Simulation summary

r²SCAN gives Sc4MgRh3 (P4/mmm, tetragonal) an E_f of -0.8 eV/atom.

r²SCAN predicts that La3Rh4Al7 (C2/m, monoclinic) has an E_f of -0.8 eV/atom.

r²SCAN gives Y3Ni4P4 (Immm) an E_f of -1.2 eV/atom.

r²SCAN predicts that Pt6Zn2B (Fm-3m, cubic) has an E_f of -0.4 eV/atom.

As measured, Na2CO3·10H2O (Cc) has a formation enthalpy of -4083 kJ/mol for Na2CO3(H2O)10, or -1.175 eV/atom (monoclinic, 298 K). r²SCAN+rVV10 predicts that Na2CO3·10H2O (Cc) has an E_f of -1.2 eV/atom.

r²SCAN gives Y2ScZn (Imm2, orthorhombic) an E_f of -0.2 eV/atom.

As measured, MoO3 (orthorhombic MoO3 type, Pnma) has a formation enthalpy of -180.3 kcal/mol, or -1.955 eV/atom (298 K). r²SCAN gives MoO3 (Pm-3m) an E_f of -2.0 eV/atom.

r²SCAN+rVV10 predicts that CeHgI6 (P-31m, trigonal) has an E_f of -0.9 eV/atom.

r²SCAN+rVV10 predicts that RaSrI4 (R-3m, rhombohedral) has an E_f of -2.0 eV/atom.

r²SCAN gives BaSrAgZn (Amm2, orthorhombic) an E_f of -0.2 eV/atom.

r²SCAN predicts that CsBi4F13 (I-4, tetragonal) has an E_f of -2.7 eV/atom.

r²SCAN gives Pr2Zr2O5Se2 (I4/mmm, tetragonal) an E_f of -3.3 eV/atom.

r²SCAN gives Pt2NiSn (I4/mmm, tetragonal) an E_f of -0.3 eV/atom.

r²SCAN+rVV10 predicts that Ca3BiP (P2/m, monoclinic) has an E_f of -1.2 eV/atom.

r²SCAN gives MgCo2S4 (Fd-3m, cubic) an E_f of -0.8 eV/atom.

r²SCAN predicts that Ce3AgS6 (Cmc21) has an E_f of -1.9 eV/atom.

r²SCAN predicts that YAgS2 (I41md, tetragonal) has an E_f of -1.5 eV/atom.

r²SCAN+rVV10 predicts that NaAgNpSe3 (Cmcm, orthorhombic) has an E_f of -1.2 eV/atom.

r²SCAN+U predicts that Ti2V(PO4)3 (R-3c, rhombohedral) has an E_f of -2.8 eV/atom.

r²SCAN+rVV10 gives La3AuN (Ima2) an E_f of -1.0 eV/atom.

r²SCAN+rVV10 predicts that TlPbInCl6 (P312, trigonal) has an E_f of -1.4 eV/atom.

r²SCAN gives MnTa2Se4 (C2/m, monoclinic) an E_f of -0.9 eV/atom.

r²SCAN gives CaPd2Sb2 (P4/nmm, tetragonal) an E_f of -0.8 eV/atom.

r²SCAN gives Ba2IrPdGe (P4/nmm, tetragonal) an E_f of -0.6 eV/atom.